Q: What does DFT (r2SCAN) give for Ca2Pt3Ge2 [C2/m, no. 12]?
A: The formation energy per atom is -0.9 eV atom⁻¹.

Task: estimate the DFT (r2SCAN) result for Ba3CuNb2O9 [C2/m].
Answer: formation energy per atom -2.9 eV atom⁻¹

Task: estimate the DFT (r2SCAN) result for Fr2KCmF6 [I4/m, no. 87].
Answer: formation energy per atom -3.4 eV atom⁻¹

Task: estimate the DFT (r2SCAN) result for BaPd2Al3 [Cmcm].
Answer: formation energy per atom -0.7 eV atom⁻¹

Task: estimate the r2SCAN+rVV10 result for NaNpSeS [R3m, no. 160].
Answer: formation energy per atom -1.7 eV atom⁻¹

Q: What does DFT (r2SCAN) give for ZrNb4Ru5 [P4/mmm]?
A: The formation energy per atom is -0.3 eV atom⁻¹.

Task: estimate the DFT (r2SCAN) result for Ba5Zn [P4/mmm, no. 123].
Answer: formation energy per atom -0.1 eV atom⁻¹

Q: What does DFT (r2SCAN) give for Sr2Ni3Zn2 [C2/m, no. 12]?
A: The formation energy per atom is -0.1 eV atom⁻¹.

Task: estimate the r2SCAN+rVV10 result for Ba4AuZn [P4/mmm, no. 123].
Answer: formation energy per atom -0.3 eV atom⁻¹

Task: estimate the DFT (r2SCAN) result for Ba2Sr8Mg [P4/mmm, no. 123].
Answer: formation energy per atom 0.0 eV atom⁻¹

Q: What does DFT (r2SCAN) give for YTaN2 [R-3m, no. 166]?
A: The formation energy per atom is -1.5 eV atom⁻¹.

Task: estimate the r2SCAN+U result for Np(SO4)2 [C2/m].
Answer: formation energy per atom -2.0 eV atom⁻¹